First-principles data

When a neutral vacant N site (Va_N) in V2ZnN (R-3m) (28-atom supercell, referenced to the pure elements) is calculated with PBEsol, the formation enthalpy is 3.32 eV. We ran PBEsol on Fe on the Sn site (FeSn) in stannite Cu2HgSnSe4 (I-42m) (1 out of 4) and found that its substitution energy is 0.91 eV. We ran SG4 on Pb on the Ge site (PbGe) (site 3 of 3) in ordered SrSi0.25Ge0.75 (Pmm2) (1 out of 12) and found that its density of states within about 0.4 eV of the Fermi energy is 0.433 states/eV per atom. We ran PBEsol on the (001) FePSe surface (P21/c) (slab thickness = 10.6 Å) and found that its ionization energy is 5.13 eV. When the (101) MgAu5Cu4 surface (P4/mmm) (slab thickness = 12.4 Å) is calculated with r2SCAN+SOC, the density of states within about 0.2 eV of the Fermi energy is 0.321 states/eV per atom. We ran HSE06+D3 on a sheet of CdBr2 (R-3m) (3 layers) and found that its nearest-neighbor distance averaged over all atoms is 2.793 angstrom, its z_max − z_min of the atomic positions is 15.98 angstrom and its average layer spacing d_avg is 6.437 angstrom. When BaSr3Sb2O (I4mm) is calculated with r2SCAN+D4, the harmonic mean of the directional hole effective masses is 0.293 m₀. We ran r2SCAN+D3(BJ) on Ru substituting for Sn in α-PbO2-type SnO2 (Pbcn) (1 in 8) and found that its total spin moment per cell is 2 μB. We ran HSE06 on PbSe (P63/mmc) and found that its computed smallest valence-to-conduction band gap at the same k-point is 0.147 eV. Measurements on PbSe (rocksalt, Fm-3m) find a smallest direct gap of 0.29 eV (300 K). When Al5AsTe2Se2 (Immm) is calculated with optB88-vdW, the formation energy per atom is -0.38 eV per atom. When Te on the Sb site (TeSb) in Ga4NP2Sb (Pmm2) (1 out of 4) is calculated with r2SCAN+SOC, the substitution energy is -0.26 eV. When a neutral vacant Rb site (VRb) in Rb2MnHgCl6 (R-3) (calculated in a cell of 30 atoms) is calculated with HSE06 (remark: not the ground state), the computed maximum gap around the Fermi energy is 1.360 eV, the computed E_LUMO − E_HOMO is 0.000 eV, the total spin moment per cell is 14 μB and the largest on-site spin moment is 4.476 μB. When Zn substituting for Au (site 4 of 5) in MgAu14Cu (P4/mmm) (1 in 28) is calculated with r2SCAN, the substitution energy is -0.30 eV. We ran r2SCAN on Au7CuAl2 (I4/mmm) and found that its unit-cell edge length a is 4.179 angstrom and its c is 20.04 angstrom. We ran r2SCAN+D3(BJ) on a sheet of Cu2STe (P4mm) (4 layers) (remark: doubtful) and found that its work function φ is 6.27 eV. We ran HSE06 on CoZnSnO4 (Imma) and found that its largest on-site spin moment is 2.676 μB. When Hf substituting for Ca in CaY2InN (P4/mmm) (25% Hf) is calculated with HSE06, the density of states within about 0.4 eV of the Fermi energy is 0.272 states/eV per atom. We ran HSE06 on a neutral Y-on-Mg antisite in CaMgY2 (P4mm) (32-atom cell) and found that its density of states within about 0.4 eV of the Fermi energy is 1.107 states/eV per atom. We ran BEEF-vdW on ScTiPd6 (P4/mmm) (remark: doubtful) and found that its density of states within about 0.4 eV of the Fermi energy is 0.533 states/eV per atom. When Ga6As5Sb (Pmm2) is calculated with HSE06, the computed maximum gap around the Fermi energy is 0.937 eV and the computed E_LUMO − E_HOMO is 0.937 eV. When Br on the O site (BrO) (site 2 of 2) in CaIrO3-type MgSiO3 (1 out of 36) is calculated with r2SCAN, the substitution energy is 11.12 eV. When ScHfCuGa (F-43m) is calculated with r2SCAN, the unit-cell edge length a is 6.552 angstrom. When a sheet of HfTaS2Se2 (C2/m) (layer count 1) is calculated with HISS, the density of states within about 0.2 eV of the Fermi energy is 0.331 states/eV per atom. When α-Sr2VO4 (I4/mmm) is calculated with r2SCAN+D3(BJ), the density of states within about 0.4 eV of the Fermi energy is 0.266 states/eV per atom, the spin polarization near the Fermi level is 94.86 % and the largest on-site spin moment is 0.858 μB.